Calculated properties

r2SCAN+D3(BJ) gives Bi1 Lu1 O4 [I41/a, tetragonal] (remark: doubtful) a harmonic average of the effective mass of holes over crystal directions of 1.613 m_0.
vdW-DF-cx predicts that La1 O6 Os1 Sb1 [P312, trigonal] (remark: doubtful: the gap is so narrow that the bands may be inverted) has a harmonic average of the effective mass of holes over crystal directions of 1.813 m_0.